DFT results

When Ni7RhAl8 (space group Cmmm) (middle one of the dopant pairs) is calculated with HSE (remark: doubtful: it includes the strain energy of another functional's geometry), the defect–defect interaction energy (negative if attractive) is 0.026 eV.
We ran MACE-MPA-0 (machine-learned potential) on Mn2Zr2CGe2 (100) (space group I4/mmm) (d_slab = 9.5 Å) and found that its surface energy is 1.57 J m-2.
We ran r²SCAN+D3(BJ) on BaZrO3 (10-10) (space group R-3c) (d_slab = 6.8 Å) and found that its surface energy is 1.56 J m-2.
When the (0001) surface of V4Mo3 (space group R-3m) (6.2 Å film) is calculated with GGA-PBEsol, the electronic density of states near the Fermi level (within about 0.2 eV) is 1.489 states/eV per atom.
When gallium on the magnesium site in wurtzite-stannite MgCu2SiS4 (1 out of 4) is calculated with LDA, the net spin magnetisation per cell is 0.923 μB and the largest local magnetic moment (spin contribution) is 0.338 μB.
We ran GGA-PBEsol on mercury on the aluminum site in Mn2CoAl (space group F-43m) (1 out of 8) (remark: doubtful) and found that its net spin magnetisation per cell is 15.1 μB and its largest local magnetic moment (spin contribution) is 2.587 μB.
We ran GFN1-xTB (tight binding) on ZrSe3 (space group P21/m) and found that its calculated energy gap between occupied and unoccupied states is 0.126 eV.
We ran r²SCAN on germanium on the tin site in SnSb11 (space group P3m1) (1 out of 4) and found that its substitution energy E_sub is 0.30 eV.